First-principles data

N_O in amorphous In-Ga-Zn-O (In:Ga:Zn = 3:1:2), at an O site originally bonded to Zn at 1.94 Å, Ga at 1.95 Å, Zn at 2.06 Å, In at 2.24 Å by HISS (remark: a learned potential made the glass; not checked against measurements, and a related check on crystals missed; a single hole may be bound too weakly; one site in one model; may include the glass's own relaxation) => (+/0) charge transition level below the CBM 0.62 eV, (0/-) charge transition level below the CBM 1.72 eV, (+/0) charge transition level above the VBM 2.35 eV, (0/-) charge transition level above the VBM 1.25 eV